Computed values

compound, symmetry, method, result
Ce3NpRb4S8, No. 166, r²SCAN+rVV10, site moments (Ce) 1.01 μB; site moments (Np) 3.64 μB
Br8Cu2Pu, No. 12, r²SCAN+U+rVV10, site moments (Cu) -0.04 μB; site moments (Pu) 4.09 μB
NaCa3Mg3FeSi8O24, P2, r²SCAN+U, site moments (Fe) 4.02 μB
ZrTiFe4, F-43m, DFT (r2SCAN), site moments (Zr) -0.62 μB; site moments (Ti) -1.23 μB; site moments (Fe) 2.51 μB